First-principles data

We ran transition-state theory on optB88-vdW//r2SCAN+rVV10 on the reaction [C4H9S]* + MoO2Cl2 → Cl* + [C4H9S]MoO2Cl* at a full inhibitor layer of butanethiol (bound by BuSH + OH* → C4H9S* + H2O; 3.8 per nm²), less one molecule per cell, on hydroxylated monoclinic HfO2(-111) surface with 2.3 terminal and 2.3 bridging OH groups per nm² (at a gas pressure of 10 Pa, in a 1.31 nm² simulation cell) (remark: not checked against measurements; from a constrained structure, not a true saddle; with estimated vibrations) and found that its kB T² d ln k/dT for the reaction from the adsorbed state at 400 °C is 0.90 eV, its log10[k(400 °C)/s⁻¹] for the adsorbed precursor state reacting is 6.5 and its log10 of the forward rate per site in s⁻¹ at 400 °C, ignoring the reverse reaction is 4.2. We ran transition-state theory on HSE06-D3(BJ)//r2SCAN+rVV10 on the reaction Mo(PhEt)2 → Mo(PhEt)* + PhEt (Mo(PhEt)2 = bis(ethylbenzene)molybdenum) on α-cristobalite SiO2(101) with a surface Si-H density of 4.9 nm⁻² (at a gas pressure of 10 Pa, in a 1.63 nm² simulation cell) (remark: r2SCAN+rVV10 missed its lab check on sticking probabilities; a lower path may exist; from a constrained structure, not a true saddle; with estimated vibrations) and found that its kB T² d ln k/dT for the reaction from the adsorbed state at 250 °C is 2.52 eV, its log10[k(250 °C)/s⁻¹] for the adsorbed precursor state reacting is -10.4 and its log10 of the reactive sticking coefficient at 250 °C is -22.2.